Simulation summary

With GGA-PBEsol, we obtain for Hf2AlNaO6 (R3) (remark: doubtful) a hole effective mass (harmonic mean over directions) of 3.234 m_0.

Calculations on AuLaSO2 (P21) with SevenNet-l3i5+D3(BJ) (machine-learned potential) yield a highest Γ-point phonon frequency of the simulation cell of 557.6 cm⁻¹ and a ΔH_mix relative to LaAuO3 (P21/m) and LaAuS3 (P21/m) of 195.1 meV/atom.

With Tersoff (force field), we obtain for ordered Ge0.125Si0.875 (P3m1) a cell volume per atom of 20.3 Å^3/atom.

With HISS, we obtain for CrNb5 (Cmmm) (at 10 GPa) a D(E) averaged from about 0.2 eV below to about 0.2 eV above EF of 0.853 states/eV per atom.